{"formula": "one monolayer of SiGeS2 in the SnS structure type, oriented with Si,S above and Ge,S below", "case": "in a form with the cell's two metals shifted opposite ways, on the polar form's lattice", "xc": "r2SCAN meta-GGA", "remark": "not checked against measurements; the gap closes away from the polar form, so it's sensitive to the k-mesh", "E − E_polar [meV per 4-atom cell]": 316.45}
{"formula": "one monolayer of SnGeSe2 in the SnS structure type, oriented with Ge,Se above and Sn,Se below", "case": "polar distortion along zigzag, clamped to the polar-phase lattice constants", "xc": "DFT (PBEsol)", "remark": "not checked against measurements", "E − E_polar [meV per 4-atom cell]": 33.90}